Computed values

compound; space group; system; method; remark; result
AsTe; Fm-3m; -; v2-sregTM; -; "density of states within about 0.2 eV of the Fermi level 0.510 states/eV per atom; mean Fermi velocity 15.27 10⁵ m/s"
beryllium copper iodide (BeCu₂I₄); I4̄2m, no. 121; -; r²SCAN; -; computed smallest direct gap 2.742 eV
intermetallic Y₂LuHf₃Ir₆; Immm, no. 71; -; PBEsol; -; formation energy -0.82 eV per atom
FGaS; P3m1, no. 156; at p = 2 GPa; rVV10; -; mean electron effective mass 0.26 electron masses
HfS₄Se₂Ti₂; Cm, no. 8; at p = 4 GPa; r2SCAN+D3(BJ); -; "lattice constant a 18.03 Å; lattice constant b 3.472 Å; lattice constant c 5.573 Å; density 5.335 g/cm³; mean distance to the nearest neighbour 2.443 Å; shortest distance from Hf to its first shell of neighbours 2.484 Å"
intermetallic Co₂PtCu₂; R3̄m, no. 166; cell parameters taken from Co₂NiCu₂; r²SCAN; -; net magnetic moment 0.75 μB per atom
Ni5Al6; Immm; -; PBEsol; -; "reflectance at 589 nm 42.05 %; refractive index at 589 nm 2.595; extinction coefficient at 589 nm 2.234; refractive index at 193 nm 1.416; extinction coefficient at 193 nm 2.436"
La2IrRu2Ni; C2/m; -; r²SCAN; -; "lattice constant a 9.430 Å; lattice constant b 5.105 Å; lattice constant c 5.389 Å; density 11.07 g/cm³; mean distance to the nearest neighbour 2.758 Å; β of the conventional cell 122.3 °"
rhenium iron rhodium germanide (ReFeRhGe); F4̄3m, no. 216; -; r²SCAN; -; net magnetic moment 0.99 μB per atom
SiSn; I4̄, no. 82; under biaxial strain of +0.8% in the (001) plane; r²SCAN; -; computed band gap 0.75 eV
BInLi₂S₄; Ama2, no. 40; -; HSE06; doubtful: it includes the strain energy of another functional's geometry; energy relative to the I-4 order 49.68 meV/atom
Cu₃O₈P₂; P1̄, no. 2; -; PBEsol; "not the ground state; doubtful: two programs disagree under PBEsol"; net magnetic moment 0.21 μB per atom
intermetallic HfAgZn₂; Fm3̄m, no. 225; -; N12; -; "density of states within about 0.2 eV of the Fermi level 0.476 states/eV per atom; mean Fermi velocity 5.133 10⁵ m/s; shear modulus (Hill average) 41.85 GPa; Young's modulus (Hill average) 111.6 GPa; elastic constant C11 148.3 GPa; elastic constant C12 93.76 GPa"
intermetallic CoIr₄Zn; P4/mmm, no. 123; -; rVV10; -; "density of states within about 0.2 eV of the Fermi level 1.052 states/eV per atom; spin polarisation near the Fermi level 0.81 %; shear modulus (Hill average) 124.0 GPa; Young's modulus (Hill average) 317.6 GPa; elastic constant C11 473.7 GPa; elastic constant C12 122.6 GPa"
intermetallic CrFe₂Pt; I4̄m2, no. 119; -; PBEsol; doubtful; "elastic constant C33 311.4 GPa; elastic constant C44 149.2 GPa; Poisson's ratio (Hill average) 0.246; longitudinal speed of sound in a polycrystal 5.405 km/s; transverse speed of sound in a polycrystal 3.138 km/s; elastic Debye temperature 450.1 K"
intermetallic Ir₅Zn₃; Cmmm, no. 65; -; HSE06; doubtful: it includes the strain energy of another functional's geometry; formation energy -0.02 eV per atom